First-principles data

- lanthanum platinum silicide (La₂PtSi₃) (space group No. 25): r2SCAN calculated band gap E_g 0.0 eV
- magnesium tungsten sulfide (MgWS₄) (space group No. 15): evGW0@r²SCAN calculated band gap E_g 1.7 eV
- cadmium tin zinc telluride (CdSn₂ZnTe₄) (space group No. 12): r²SCAN+SOC calculated band gap E_g 0.0 eV
- CaLaIn₄ intermetallic (space group No. 44): HSE06 calculated band gap E_g 0.0 eV
- RbKPdBr4 (space group Pmmm), at 3 GPa: HSE06 calculated band gap E_g 2.5 eV
- lanthanum cobalt antimonide (LaCo₂Sb₂) (space group No. 69): HSE12s (remark: doubtful: it relaxed to a cell whose proportions differ from the given one's by over 8%) calculated band gap E_g 0.0 eV
- Rb3NbSe3Te (space group R3m): DD-r²SCANH calculated band gap E_g 3.4 eV
- VPd₂ intermetallic (space group No. 71), -2.4% [001] uniaxial strain: r²SCAN+SOC calculated band gap E_g 0.0 eV
- Rb₄HCl₂Br (space group No. 10), +1% axial strain along [100] at fixed cross-section: rSCAN calculated band gap E_g 3.7 eV
- HfVW intermetallic (space group No. 129): PBEsol+DMFT calculated band gap E_g 0.0 eV
- hexagonal perovskite Ba₅Ta₄O₁₅, -1.6% [11̄00] uniaxial strain: r²SCAN50 calculated band gap E_g 8.0 eV [lab value: Ba5Ta4O15 (P-3m1): optical gap = 4.06 eV (undoped)]
- wurtzite AlN (space group P63mc): GLLB-SC calculated band gap E_g 6.5 eV [lab value: band gap = 6.02 eV (wurtzite, 298 K)]
- Pb₂Cd₂SSe₃ (space group No. 6), applied [001]–[010] shear of +2.4%: HSE06 calculated band gap E_g 1.0 eV
- rubidium copper sulfide (RbCuS) (space group No. 194): HSE03 calculated band gap E_g 1.3 eV
- KAuCl2 (space group C2/m): HLE16 calculated band gap E_g 5.0 eV
- SrZrO2Se (space group P4mm): PBE0-1/3 calculated band gap E_g 4.6 eV